reaction Ru(C6H6)(chd)* + O* → Ru(C6H6)* + cyclo[CH(O)CH2CH2CHCHCH]* on Ru(0001) precovered with 7.5 O per nm², 1.59 nm² cell, chd: 1,3-cyclohexadiene by rev-vdW-DF2 (remark: this method missed its lab check on clean surfaces' barriers; only an estimate, as no saddle converged) -> reaction barrier referenced to the separately adsorbed reactants 4.61 eV
Mo(CH3)Cl3* + H* → MoCl3* + CH4* on Mo(110) by r2SCAN+rVV10//rev-vdW-DF2 (remark: the same calculation in rev-vdW-DF2 missed its lab check; a bond is so stretched that an adsorbate may be little more than its pieces; probably too high; only an estimate, as no saddle converged; further bonds break past the saddle) -> reaction barrier referenced to the separately adsorbed reactants 1.19 eV
the reaction RhCp(CO)2* + H* → Rh(CO)2* + CpH* on Rh(211) by rev-vdW-DF2 (remark: this method missed its lab check; a bond is so stretched that an adsorbate may be little more than its pieces; the saddle is only one stage's, and another may be higher; DFT didn't follow the whole path) -> reaction barrier referenced to the separately adsorbed reactants 0.86 eV
reaction Ir(Cp)* + H* → Ir* + CpH* on Ir(111) by r2SCAN+rVV10//rev-vdW-DF2 (remark: the same calculation in rev-vdW-DF2 missed its lab check; the saddle is only one stage's, and another may be higher; DFT didn't follow the whole path) -> reaction barrier referenced to the separately adsorbed reactants 2.68 eV